Calculated properties

Task: estimate the r2SCAN result for a neutral vacant Al site in Fe4GaAl3 (Pmmm) (Wyckoff 2s, x = 0.5, y = 0, z = 0.25, aluminum-rich growth conditions).
Answer: defect formation enthalpy ΔH_f 1.99 eV

Task: estimate the HSE06 result for interstitial H in rutile GeO2 (P42/mnm).
Answer: (0/1+) level relative to the valence band maximum 3.74 eV and (0/1+) level's depth below the conduction band minimum 0.02 eV

Q: What does r²SCAN+rVV10 give for the (110) surface of C12H8Cl2CoN4S2 (P-1) (ending in half a plane of H over H, from the bulk band edges)?
A: The electron affinity is 3.78 eV.

Task: estimate the r²SCAN+rVV10 with HSE06 band edges result for F incorporated on the S sublattice in beta-germanium disulfide (reduced coordinates (0.22, 0.04, 0.38), position 4e) (remark: further charges may be stable).
Answer: full width at half maximum of the emission band at 300 K for hole capture at charge -1 0.47 eV

Q: What does HSE06 give for a (010) slab of C6H5Br3Se (C2/c) (terminated by 2 H over 2 H, 4 C, C2H2, C2H2 and 4 C, from the bulk band edges)?
A: The ionization potential (IP) is 5.58 eV.

Q: What does r2SCAN give for a (100) slab of SrCu2(SeO3)2Cl2 (P21) (terminated by O over SrSeCl, from the bulk band edges)?
A: The electron affinity is 5.52 eV.

Q: What does r²SCAN+rVV10 with HSE06 band edges give for the Te self-interstitial in Cd3ZnTe4 (I-42m)?
A: The zero-phonon transition energy for electron capture by the q = +1 defect is 1.39 eV, the structural relaxation energy after a defect of charge +1 captures an electron is 0.18 eV, the average phonon energy for electron capture in charge state +1 is 15 meV, the lower limit on the Huang–Rhys factor for electron capture by a center of charge +1 is 11.5, the configuration-coordinate crossing-point barrier for electron capture by the +1 charge state is 2.09 eV and the photoluminescence peak energy for radiative recombination of a conduction-band electron with the defect in charge state +1 is 1.22 eV.

Q: What does r²SCAN with HSE06 band edges give for Pm on Sr's site in Sr3Mg2Cu2As4 (P-3m1) (site 1a at 0 0 0, in the growth that favours it most)?
A: The ΔH_f (E_F = E_VBM + E_g/2) is 1.00 eV.

Q: What does r²SCAN+rVV10 give for a self-trapped hole in monoclinic GaTe (C2/m) (remark: no self-trapped carrier was found)?
A: The polaron binding energy is 0.00 eV.

Task: estimate the r2SCAN result for the random-alloy phase of Ni0.254Co0.746 (Fm-3m).
Answer: E_f 0.01 eV per atom

Task: estimate the r2SCAN result for the (110) surface of TbMn4Al8 (I4/mmm) (ending in half a plane of Mn over 2 Al).
Answer: direction-averaged surface stress (tensile positive) 0.9 N/m

Task: estimate the r²SCAN+rVV10 result for the (100) surface of Sr2Ca2SbAsO (I4mm) (ending in Sr2Ca2SbAsO over Sr2Ca2SbAsO, from the bulk band edges).
Answer: electron affinity 2.42 eV